Calculated properties

With GGA-PBEsol, we obtain for MgAl₂Se₂S₂ (C2) a mean atomic volume of 23.1 Å^3/atom.